Formula	Method	Density of states within about 0.2 eV of the Fermi level [states/eV per atom]	Mean Fermi velocity [10⁵ m/s]	Shear modulus (Hill average) [GPa]	Young's modulus (Hill average) [GPa]	Elastic constant C11 [GPa]	Elastic constant C12 [GPa]	experiment
hexagonal close-packed Al	optB88-vdW	0.410	15.57	8.81	25.26	89.32	53.75	Al (A1 (fcc), Fm-3m): shear modulus 27.2 GPa (polycrystal); Al (fcc, Fm-3m): Young's modulus 70 GPa